formula & symmetry & functional & remark & formation energy [eV per atom] \\
\hline
La$_{8}$O$_{8}$Te$_{3}$S & P4/mmm & HSE06 hybrid DFT & doubtful: it includes the strain energy of another functional's geometry & -3.23 \\